Computed values

ωB97M-V//r2SCAN+rVV10 gives Nb(OEt)5 adsorbed on hydroxylated α-Al2O3(0001), with 15.3 bridging OH per nm² (molecularly adsorbed at 0.73 per nm²) (remark: not checked against measurements; counts from the monomer, though the vapour can be largely dimers) a ΔE_ads (negative means binding) of -2.06 eV.
HSE06-D3//r2SCAN+rVV10 gives Si(OEt)4 adsorbed on Si(111), with one H on each top Si atom (molecularly adsorbed at 0.87 per nm²) (remark: not checked against measurements) a ΔE_ads (negative means binding) of -0.72 eV.
r2SCAN+rVV10 gives MeSO3H adsorbed on amorphous SiO2 with 2.1 OSiMe3 and 2.1 OH per nm² (coverage 0.69 per nm², intact) (remark: not checked against measurements; distant slab atoms move, so it may depend on the cell's size; one small patch, and a learned potential made the glass; the surface is metastable, as it has a lower form) a ΔE_ads (negative means binding) of -0.97 eV.
HSE06-D3//r2SCAN+rVV10 predicts that the WOCl4/β-Si3N4(0001) adsorption system with site densities of 6.0 per nm² for NH2 and 6.0 per nm² for NH (molecularly adsorbed at 0.67 per nm²) (remark: not checked against measurements; the gap nearly closes, so it's sensitive to the cell and method) has a ΔE_ads (negative means binding) of -1.47 eV.
HSE06-D3//r2SCAN+rVV10 predicts that benzene adsorbed on fluorinated monoclinic HfO2(-111), with 18.3 F per nm² (molecularly adsorbed at 0.76 per nm²) (remark: not checked against measurements; the surface is metastable, as it has a lower form) has a ΔE_ads (negative means binding) of -0.65 eV.
optB88-vdW//rev-vdW-DF2 gives Mo(CO)6 adsorbed on Mo(110) precovered with 4.6 O per nm² (1.75 nm² cell) (remark: the same calculation in rev-vdW-DF2 missed its lab check on clean surfaces) a binding energy to the surface (negative if bound) of -3.93 eV and a shift in adsorption energy vs. the clean surface (positive if weaker) of 0.47 eV.
rev-vdW-DF2//r2SCAN+rVV10 gives Ge(100)-(2×1) with one Cl on each dimer atom and adsorbed CO2 (molecularly adsorbed at 0.78 per nm²) (remark: not checked against measurements) a ΔE_ads (negative means binding) of -0.19 eV.
RPA@PBEsol//r2SCAN+rVV10 gives SiH2Cl2-adsorbed hydroxylated anatase TiO2 (001) surface, 4.7 terminal OH groups/nm² (molecularly adsorbed at 0.78 per nm²) (remark: not checked against measurements; partly dissociated, with a bond stretched by over 18%; the real surface's reconstruction is left out) a ΔE_ads (negative means binding) of -0.62 eV.